DFT results

Within rev-vdW-DF2, ScCd in Pm-3m, no. 221 (in the unit cell of ScPt) is found to have a calculated band gap of 0.0 eV.